Simulation summary

glassy ZnO–SnO2–Ga2O3 (47.4 mol% ZnO, 37 mol% SnO2, 15.6 mol% Ga2O3) by r2SCAN+rVV10 (remark: a learned potential made the glass; this method failed its lab check; its conductivities tend to be low) => thermal conductivity (Allen-Feldman, 300 K) 0.783 W m-1 K-1, thermal diffusivity a (T = 300 K) 0.303 mm²/s
glassy TiO2–GeO2–Nb2O5 (66.7 mol% TiO2, 24 mol% GeO2, 9.3 mol% Nb2O5) by r2SCAN+rVV10 (remark: a learned potential made the glass; this method failed its lab check; its conductivities tend to be low) => thermal conductivity (Allen-Feldman, 300 K) 0.958 W m-1 K-1, thermal diffusivity a (T = 300 K) 0.401 mm²/s
glassy Ge19Si22As7Se52 (at.%) by r2SCAN+rVV10 (remark: a learned potential made the glass; this method failed its lab check; its conductivities tend to be low) => thermal conductivity (Allen-Feldman, 300 K) 0.173 W m-1 K-1, thermal diffusivity a (T = 300 K) 0.130 mm²/s
glassy Ge36Te35Se29 (at.%) by r2SCAN+rVV10 (remark: a learned potential made the glass; this method failed its lab check; its conductivities tend to be low) => thermal conductivity (Allen-Feldman, 300 K) 0.141 W m-1 K-1, thermal diffusivity a (T = 300 K) 0.112 mm²/s
glassy SiO2–CaO–TiO2–B2O3 (61.4 mol% SiO2, 16.9 mol% CaO, 15.9 mol% TiO2, 5.8 mol% B2O3) by r2SCAN+rVV10 (remark: a learned potential made the glass; the cells have voids; this method failed its lab check; its conductivities tend to be low) => thermal conductivity (Allen-Feldman, 300 K) 0.805 W m-1 K-1, thermal diffusivity a (T = 300 K) 0.439 mm²/s
amorphous Ge21Se79 by r2SCAN+rVV10 (remark: a learned potential made the glass; this method failed its lab check; its conductivities tend to be low) => thermal conductivity (Allen-Feldman, 300 K) 0.131 W m-1 K-1, thermal diffusivity a (T = 300 K) 0.103 mm²/s
amorphous Ti82Bi18 oxide by r2SCAN+rVV10 (remark: a learned potential made the glass; this method failed its lab check; its conductivities tend to be low) => thermal conductivity (Allen-Feldman, 300 K) 1.00 W m-1 K-1, thermal diffusivity a (T = 300 K) 0.399 mm²/s
amorphous Si68Al18P14 oxide by r2SCAN+rVV10 (remark: a learned potential made the glass; this method failed its lab check; its conductivities tend to be low) => thermal conductivity (Allen-Feldman, 300 K) 0.877 W m-1 K-1, thermal diffusivity a (T = 300 K) 0.515 mm²/s
amorphous In56Zn20Mg19Ga5 oxide by r2SCAN+rVV10 (remark: a learned potential made the glass; this method failed its lab check; its conductivities tend to be low) => thermal conductivity (Allen-Feldman, 300 K) 0.787 W m-1 K-1, thermal diffusivity a (T = 300 K) 0.305 mm²/s
glassy B74N26 (at.%, density 3.061 g/cm³) by r2SCAN+rVV10 (remark: a learned potential made the glass; the glass is under strong stress; this method failed its lab check; its conductivities tend to be low) => thermal conductivity (Allen-Feldman, 300 K) 2.24 W m-1 K-1, thermal diffusivity a (T = 300 K) 0.832 mm²/s
glassy ZnO–ZrO2–Ga2O3–SnO2 (53.3 mol% ZnO, 30.4 mol% ZrO2, 8.7 mol% Ga2O3, 7.6 mol% SnO2) by r2SCAN+rVV10 (remark: a learned potential made the glass; this method failed its lab check; its conductivities tend to be low) => thermal conductivity (Allen-Feldman, 300 K) 0.900 W m-1 K-1, thermal diffusivity a (T = 300 K) 0.340 mm²/s
amorphous In50Sn27Ga14Al9 oxide by r2SCAN+rVV10 (remark: a learned potential made the glass; this method failed its lab check; its conductivities tend to be low) => thermal conductivity (Allen-Feldman, 300 K) 0.778 W m-1 K-1, thermal diffusivity a (T = 300 K) 0.318 mm²/s
glassy In2O3–ZnO–HfO2 (25.8 mol% In2O3, 50.3 mol% ZnO, 23.9 mol% HfO2) by r2SCAN+rVV10 (remark: a learned potential made the glass; this method failed its lab check; its conductivities tend to be low) => thermal conductivity (Allen-Feldman, 300 K) 0.800 W m-1 K-1, thermal diffusivity a (T = 300 K) 0.309 mm²/s
glassy C90Si10 (density 3.235 g/cm³) by r2SCAN+rVV10 (remark: a learned potential made the glass; this method failed its lab check; its conductivities tend to be low) => thermal conductivity (Allen-Feldman, 300 K) 1.76 W m-1 K-1, thermal diffusivity a (T = 300 K) 0.827 mm²/s
glassy Ge23Te35Se42 (at.%) by r2SCAN+rVV10 (remark: a learned potential made the glass; this method failed its lab check; its conductivities tend to be low) => thermal conductivity (Allen-Feldman, 300 K) 0.122 W m-1 K-1, thermal diffusivity a (T = 300 K) 0.101 mm²/s
glassy Al2O3–Nb2O5 (50 mol% Al2O3, 50 mol% Nb2O5) by r2SCAN+rVV10 (remark: a learned potential made the glass; this method failed its lab check; its conductivities tend to be low) => thermal conductivity (Allen-Feldman, 300 K) 0.916 W m-1 K-1, thermal diffusivity a (T = 300 K) 0.408 mm²/s